Computed values

* monoclinic Ti$_4$Nb$_4$Mo$_3$ in C2/m: r²SCAN E$_f$ -0.04 eV/atom
* ScNiGe in Pnma: r²SCAN E$_f$ -0.85 eV/atom
* tetragonal Fe$_5$NiIr$_4$ in P4/mmm: r²SCAN E$_f$ -0.15 eV/atom
* tetragonal La$_2$Ir$_4$ZnGa$_3$ in P$\bar{4}$m2: r²SCAN E$_f$ -0.77 eV/atom